DFT results

4H-SiC, F–Sc complex (FC–ScSi), 4H polytype, charge 0, C1 but nearly Cs symmetry, atom: the defect's F, with 1 Si and 1 Sc as neighbours by PBEsol at r2SCAN's lattice => Einstein wavenumber ν̃_E in the stiffest direction with the remaining atoms held fixed 653 cm^-1